r²SCAN gives Ti6GaSb [Amm2] a magnetic moment of 0.00 μB per atom.